Computed values

Task: estimate the HSEsol result for Na₂In₂Sb₇As (P2₁/m).
Answer: calculated band gap 0.56 eV